First-principles data

formula, space group, system, theory, remark, result, experimental value
SnInPSe, P3m1, -, PET-OMAD-S+D3(BJ) (machine-learned potential), -, atomic volume 25.3 Å3/atom, -
Ba2NI, R-3m, -, r2SCAN0, -, calculated bandgap energy 2.83 eV, -
InGaO3, R3c, -, PBE0, -, calculated smallest direct gap 4.205 eV, "InGaO3 (β-Ga2O3 type, C2/m): band gap = 3.3 eV (approximate)"
InVO2, R-3m, sheared by +1.5% between the [0001] and [1-100] axes, optB88-vdW+U, -, magnetic moment per atom 0.50 μB per atom, -
BaSrAuAs, F-43m, -, GGA-PBEsol, -, enthalpy of formation -0.94 eV per atom, -
LiLuPdSn, F-43m, in the LiLuNiSn lattice, HSE, -, calculated bandgap energy 0.64 eV, -
Cd5S2Te3, Imm2, -, MS1, doubtful: it includes the strain energy of another functional's geometry, enthalpy of formation -0.50 eV per atom, -
In4PAs3, P-4m2, -, PET-OMAD-S (machine-learned potential), -, elastic constant C44 35.37 GPa; VRH Poisson's ratio 0.295; empirically predicted hardness H_V 3.985 GPa; v_L (polycrystal) 4.102 km s⁻¹; transverse elastic wave velocity in the polycrystal 2.212 km s⁻¹; Θ_D (elastic) 243.5 K, -
Be2CuGaS4, I-42m, -, MVS, -, calculated smallest direct gap 2.974 eV, -
RbNaMg2As2, P4mm, -, DFT-LDA, -, atomic volume 25.0 Å3/atom, -
Zn5GaSn, P4/mmm, -, PET-OMAD-S (machine-learned potential), without LO-TO splitting, highest Γ-point phonon frequency 194 cm⁻¹, -
Hf2GeAs3, P-4m2, -, BEEF-vdW, -, atomic volume 19.0 Å3/atom, -
Sr2Pt3Ge, R-3m, -, HSE, -, B_0 109 GPa, -
YInAl2N4, I-4, (001)-plane biaxial strain: +4.5%, GGA-PBEsol, -, strain energy 13.51 meV atom⁻¹; avg. in-plane stress (+ = tension) 3.001 GPa, -
CaO3, Aea2, (001)-plane biaxial strain: +1%, DFT-LDA, -, atomic volume 11.5 Å3/atom, -
Ge2NiCl6, P-3, -, r2SCAN+rVV10, -, m_h* (harmonic average over directions) 2.944 m0; G_VRH 9.50 GPa; Hill-averaged Young's modulus 24.33 GPa; maximum spin magnetic moment on a single atom 1.581 μ_B; VRH Poisson's ratio 0.281, -